First-principles data

thallium(I) oxide (Tl2O) (space group R-3m, No. 166); HSE06+D3; calculated smallest direct gap 1.06 eV